Simulation summary

r²SCAN on HSE06 geometries gives the Si-vacancy pair (Si(Hf)–V(O)) in ferroelectric orthorhombic hafnium oxide (charge -1, spin 1/2, on the O site with 3 Hf at a mean 2.10 Å, about C1 symmetry, nucleus: O with 3 Hf at 2.08 to 2.12 Å, 2.73 Å from the atom with the most spin) (remark: the electron may be partly the host's own; in a test radical the isotropic part was over 25% off the all-electron value) an isotropic ¹⁷O hyperfine coupling a of -31.6 MHz and an axial ¹⁷O hyperfine coupling b (A∥ = a + 2b) of -3.65 MHz.